Computed values

Sr2TaSnO6 (P4/mmm), under 1.5 GPa by DFT-PBE => ΔV/V -1.202 %
TiSSe (P-3m1) by PBE+D3(BJ) => atomic volume 19.8 Å3/atom
TaNbAsP (Pc), +1.6% equibiaxial strain in (010), other strain components zero by DFT-PBE => ΔE vs. the undeformed cell 11.21 meV per atom, mean in-plane stress σ∥ (positive = tensile) 6.628 GPa
SnMgO2, ultrathin sheet by DFT (r2SCAN) => me* 0.70 m_e